First-principles data

r²SCAN gives a Ga atom (bonded to 6 O at 1.89 to 2.07 Å) in amorphous InGaO_x (In/Ga = 1/2) (sample 2, generated by quenching, no defect introduced) (remark: such values missed their lab check; a learned potential made the glass) a quadrupole coupling C_Q of ⁷¹Ga of -16.1 MHz and a field-gradient asymmetry η of 0.77.